DFT results

RhCo (P-6m2), (11-20) surface, 7.9 Å film / DFT-PBEsol / DOS within ~0.2 eV of E<sub>F</sub> 1.523 states/eV per atom / spin polarization near the Fermi level -25.95 % / largest atomic spin magnetic moment 1.994 Bohr magnetons
Ru<sub>2</sub>Cu<sub>3</sub>Al<sub>5</sub> intermetallic (C2/m) / BLYP / DOS within ~0.2 eV of E<sub>F</sub> 0.369 states/eV per atom
cuprite Cu<sub>2</sub>O, neutral oxygen vacancy, 24-atom supercell, O-rich conditions / PBE+D3(BJ) (remark: doubtful: it includes the strain energy of another functional's geometry) / energy of formation 1.16 eV
(11-20) ordered AlP<sub>0.5</sub>Sb<sub>0.5</sub> surface (R3m), 6.2 Å thin film / DFT-PBEsol / mean nearest-neighbor separation 2.425 Å / film thickness t from the outermost nuclear positions 4.915 Å / smallest interatomic separation 2.325 Å
nickel gallium arsenide Ni<sub>2</sub>GaAs (Pmn2<sub>1</sub>), (100)-oriented surface, 10.4 Å thin film / DFT-PBE / mean nearest-neighbor separation 2.343 Å / film thickness t from the outermost nuclear positions 8.942 Å / smallest interatomic separation 2.299 Å
C1 Hf1 N2 Ti2 (P3m1), tungsten at the hafnium position, 1 out of 4 / DFT-PBEsol / DOS within ~0.4 eV of E<sub>F</sub> 0.362 states/eV per atom
NaCl-type AgCl, gold at the silver position, 1 out of 16 / MACE-MPA-0 (machine-learned potential) / ΔE<sub>sub</sub> 0.88 eV
Mg2ZnCl6, Br substituting for Cl (next to 1 Mg and 2 Zn) in a sheet, 1 in 18 / DFT (LDA) (remark: doubtful: it includes the strain energy of another functional's geometry) / ΔE<sub>sub</sub> 0.34 eV
(11-20) ordered AlAs<sub>0.5</sub>P<sub>0.5</sub> surface (P3m1), 7.9 Å thin film / HSE06@PBE / E<sub>vac</sub> − E<sub>VBM</sub> 6.08 eV
In5GaTe4Se2, sheet / DFT-PBE (remark: doubtful: it includes the strain energy of another functional's geometry) / enthalpy of mixing from the two-dimensional end members In<sub>5</sub>GaSe<sub>6</sub> and In<sub>5</sub>GaTe<sub>6</sub> of the same structure type 2.869 meV per atom
(11-20) 2H-GaSb surface, 8.6 Å thin film / DFT-PBEsol / E<sub>vac</sub> − E<sub>VBM</sub> 4.80 eV; vs experimental value: GaSb (F-43m): ionisation energy = 4.8 eV (photoemission threshold)
lithium silver chloride LiAgCl<sub>2</sub> (R3m), (11-20)-oriented surface, 8.0 Å thin film / DFT-r2SCAN / computed energy gap 3.32 eV